First-principles data

crystal  symmetry  system  theory  remark  result
RuTi  Pm-3m  point defect Mo_Ru  PBEsol on r²SCAN geometries  not checked against measurements  solution energy (against bulk Mo and bulk Ru) 0.88 eV
amorphous Al3O3N  -  one Ar atom, at one cell's lowest site, centred 1.54 Å from the nearest atom of the undisturbed glass, closest contact Ar to O 2.74 Å  r²SCAN on r²SCAN+rVV10 geometries  not checked against measurements; a learned potential made the glass; bonds of the glass change  solution energy (from the free gas, negative if bound) 1.85 eV
tungsten mononitride (WN)  Pm-3m  point defect Au_i  optB86b-vdW on r²SCAN geometries  not checked against measurements  solution energy (against bulk Au) 5.14 eV
a-La2O3  -  one H2O molecule, at one cell's lowest site, centred 2.48 Å from the nearest atom of the undisturbed glass, closest contact H to O 1.47 Å  r²SCAN on r²SCAN+rVV10 geometries  not checked against measurements; a learned potential made the glass; for the intact gas, which may also react with the glass; a structure isn't fully relaxed  solution energy (from the free gas, negative if bound) -1.02 eV
Si36N22C28H54 model of a-SiCN:H at 39 at% H  -  one NH3 molecule, at one cell's lowest site, centred 2 Å from the nearest atom of the undisturbed glass, closest contact N to H 1.91 Å  r²SCAN+rVV10  not checked against measurements; the glass is a bond-switching model  solution energy (from the free gas, negative if bound) -0.58 eV; zero-point correction to the solution energy 0.09 eV
a-SiO2  -  one CO molecule, at one cell's lowest site, centred 3.2 Å from the nearest atom of the undisturbed glass, closest contact C to O 3.10 Å  rev-vdW-DF2 on r²SCAN+rVV10 geometries  not checked against measurements; a learned potential made the glass  solution energy (from the free gas, negative if bound) -0.32 eV
MoSi2  I4/mmm  interstitial Cu  optB86b-vdW on r²SCAN geometries  not checked against measurements; may not be converged with the cell's size  solution energy (against bulk Cu) 3.00 eV
organosilicate glass (SiCOH) with CH3/Si = 1 (Si22C22O33H66 model)  -  one HCl molecule, at one cell's lowest site, centred 2.7 Å from the nearest atom of the undisturbed glass, closest contact H to O 1.80 Å  PBE0-D3(BJ) on r²SCAN+rVV10 geometries  not checked against measurements; the glass is a bond-switching model  solution energy (from the free gas, negative if bound) -0.48 eV